DFT results

Crystal & Space group & Case & Theory & Result & lab value \\
\hline
α-magnesium & - & -1.2% biaxial strain in the (11-20) plane & PBEsol & lowest optical phonon at the zone centre (negative if imaginary) 128.1 cm⁻¹ & - \\
CsCl-type AuZn & - & at 5 GPa & LDA & density of states within about 0.2 eV of the Fermi level 0.224 states/eV per atom; mean Fermi velocity 15.44 10⁵ m/s & - \\
tetragonal ZrAg & P4/mmm, No. 123 & - & r2SCAN & longitudinal speed of sound in a polycrystal 4.110 km/s; transverse speed of sound in a polycrystal 1.771 km/s; elastic Debye temperature 220.9 K & - \\
tetragonal Zn$_3$SiO$_5$ & P4/nmm, No. 129 & - & LDA & calculated smallest direct gap 1.691 eV & - \\
orthorhombic ZrAg$_5$Sn$_2$ & Pmm2, No. 25 & -1% biaxial strain in the (100) plane & r2SCAN & longest distance from Sn to its first shell of neighbours 3.355 Å; strain normal to the (100) plane 0.957 % & - \\
orthorhombic Sr$_2$TiPbO$_6$ & Amm2, No. 38 & - & mBJ & electron effective mass 0.47 m_e & - \\
NaNbO3 & Pm & - & PBEsol & energy relative to the Pm-3m structure -7.40 meV/atom & - \\
orthorhombic zirconium disulfide & Pbcn, No. 60 & - & PBE & calculated band gap 0.67 eV & ZrS2 (P-3m1): band gap 1.82 eV \\